Calculated properties

According to HSE06, as a correction to r2SCAN+rVV10, a (01-12)-oriented Ho3 Li4 Sc1 Te8 surface [R-3m] (remark: 4f levels left out) has a HSE06 ionisation potential (IP) of 5.03 eV and a depth of the HSE06 conduction band minimum below the vacuum level of 3.67 eV.
According to r2SCAN, Co1 Fe5 Sc2 Ti1 [P-3m1] has an average vacancy-set energy of 2.63 eV.
According to r2SCAN, In3 O2 Y7 [I4/mmm] has a ρ of 5.82 g/cm^3, an energy relative to the most stable decomposition products of 41 meV per atom, an E$_{coh}$ per atom of 4.88 eV per atom and a DOS at the Fermi level of 0.45 per eV per atom.
According to r2SCAN+rVV10, Mo2 Na1 Nb1 S6 [P-3] has a bulk elastic modulus of 60 GPa.
At the the study of doping limits (r2SCAN, against HSE06's band edges) level, SnGe6Si [R3m] shows an n-type dopability limit below the conduction-band minimum (CBM) of -0.62 eV.
At the r2SCAN+rVV10 level, a (100)-oriented In1 Ru2 Ta1 surface [Fm-3m] shows a γ$_{surf}$ of 3.07 J/m^2.
According to r2SCAN, a (0001)-oriented N1 S4 Zr3 surface [R-3m] has a γ$_{surf}$ of 0.04 J/m^2.
At the HSE06, as a correction to r2SCAN level, the (010) surface of Y2MgGeO6 [P21/c] (against: Si) shows a HSE06 ionisation potential (IP) of 7.77 eV and a depth of the HSE06 conduction band minimum below the vacuum level of 1.06 eV.